Simulation summary

When ScAlO3 [R3m] is calculated with r²SCAN+rVV10, the theoretical least direct gap is 4.97 eV.
When RbTa(BO₃)₂ [R-3m, No. 166] is calculated with DFT (r2SCAN), the theoretical least direct gap is 3.44 eV.
When Na₂BaSrAs₂ [P4/nmm, No. 129] is calculated with hybrid DFT (HSE06), the theoretical least direct gap is 1.04 eV.
We ran r²SCAN+rVV10 on K₂SrO₂ [P-3m1, No. 164] and found that its theoretical least direct gap is 2.54 eV.
We ran DFT (r2SCAN) on BaHgF₄ [R-3m, No. 166] and found that its theoretical least direct gap is 3.04 eV.
We ran hybrid DFT (HSE06) on KBrO₃ [R3m, No. 160] and found that its theoretical least direct gap is 5.20 eV.
We ran HSE06+D3 on AgScP₂S₆ [P-31c, No. 163] and found that its theoretical least direct gap is 2.98 eV, its density is 3.35 g/cm³ and its energy above competing phases is -38 meV/atom.
We ran hybrid DFT (HSE06) on Y₂O₂(SeO₃) [P2₁/m, No. 11] and found that its theoretical least direct gap is 5.72 eV.